GaScSb2SeTe5 (Pm, monoclinic) was studied in DFT-PBE, where its atomic volume equals 34.3 Å^3/atom. Within DFT-PBE, the (100) surface of FePtGeSi (P21) (14.2 Å film) (remark: doubtful) is found to have a surface energy γ of 0.98 J/m2. Within SevenNet-0 (machine-learned potential), Sb2SeTe2 (R3m) (remark: doubtful: it includes the strain energy of another functional's geometry) is found to have a formation energy of -0.18 eV atom⁻¹. Within DFT-PBEsol, Si substituting for C in Zr3CN2 (P-1) (1 in 4) is found to have an average DOS within approximately ±0.4 eV of the Fermi level of 0.300 states/eV per atom.